Computed values

lithium hafnium fluoride (Li2HfF6) (space group P-31m), at 6 GPa | LDA | mean electronic dielectric constant ε_∞ 2.389 | static refractive index n(0) averaged over directions 1.546 | optical anisotropy Δn (n_e − n_o) 0.004
C4H7I2NS2 (space group Cc) | rVV10 | lowest optical phonon frequency at Γ (imaginary shown as negative) 32.83 cm^-1
tin lead silicide (Sn2Pb3Si3) (space group Amm2), +1.5% biaxial strain in the (001) plane | PET-MAD-S 1.6 (machine-learned potential) | E(ε) − E(0) 2.953 meV per atom | average in-plane stress (tensile positive) 0.991 GPa
Cr2Te2ClI (space group Pmm2) | HSE06 | calculated E_gap 0.00 eV
magnesium cadmium zinc oxide (MgCdZn2O4) (space group Pm), -1% biaxial strain in the (010) plane | MACE-MPA-0 (machine-learned potential) | volume 13.3 Å³ per atom
C4H20B4Cl2N2O6 (space group P-1), at 1 GPa | HSE06+D3 | volume 8.8 Å³ per atom
C7H8N4S (space group P21) | HSE06+D3(BJ) | calculated E_gap 3.62 eV
lanthanum zinc oxide (La3ZnO) (space group Pm-3m) | AM05+U | DOS within ~0.2 eV of E_F 0.744 states/eV per atom